hybrid DFT (HSE06) run on α-Al2O3 (R-3c), Ca on Al's site next to interstitial H, charge +1, spin 1/2, about C1 symmetry, nucleus: Al with 6 O at 1.85 to 1.98 Å, 1.87 Å from the atom with the most spin (remark: the isotropic part lacks core polarization) finished: principal ²⁷Al hyperfine coupling of smallest magnitude = -11.2 MHz, principal ²⁷Al hyperfine coupling of second-largest magnitude = -13.2 MHz, largest-magnitude principal component of A(²⁷Al) = -13.9 MHz
hybrid DFT (HSE06) run on wurtzite AlN (P63mc), Ni on Al's site, charge 0, spin 3/2, about C3v symmetry, nucleus: Al with 4 N at 1.88 to 1.90 Å, 3.08 Å from the atom with the most spin, mean of 3 alike (remark: the isotropic part lacks core polarization) finished: principal ²⁷Al hyperfine coupling of smallest magnitude = -0.56 MHz, principal ²⁷Al hyperfine coupling of second-largest magnitude = 0.96 MHz, largest-magnitude principal component of A(²⁷Al) = -1.18 MHz